Simulation summary

r²SCAN+rVV10 gives GaN(0001), with OH on three in four of the top Ga atoms and H2O on the rest, after adsorbing 3.8 HCl per nm² (1.05 nm² cell) (remark: a rebuilt layer, which a real surface needn't reach; the polar slab has an unscreened field; the starting surface has a lower form) a mean Bader charge of lifted surface Ga bonded to 2 Cl from the added atoms, before modification of 1.74 e and an average Bader charge after modification on lifted surface Ga bonded to 2 added Cl of 1.83 e.